Calculated properties

| crystal | symmetry | system | functional | result |
|---|---|---|---|---|
| Cu2ScAlSe4 | I-42m | - | PET-OMat-S (machine-learned potential) | softest optical mode frequency at q = 0 (negative if unstable) 54.43 cm⁻¹ |
| AlZn₃ | C2/m | (010)-plane biaxial strain: -2% | SevenNet-0 (machine-learned potential) | softest optical mode frequency at q = 0 (negative if unstable) 66.23 cm⁻¹ |
| Rb2ScInBr6 | R3 | on the lattice of K2ScInBr6 | DFT-r2SCAN | softest optical mode frequency at q = 0 (negative if unstable) 22.31 cm⁻¹; orientationally averaged electronic relative permittivity εr,∞ 3.642; isotropically averaged refractive index n(λ → ∞) 1.908 |
| Cu₂PbSrAs₂ | P3̄m1 | - | DFT-PBEsol | softest optical mode frequency at q = 0 (negative if unstable) 53.66 cm⁻¹ |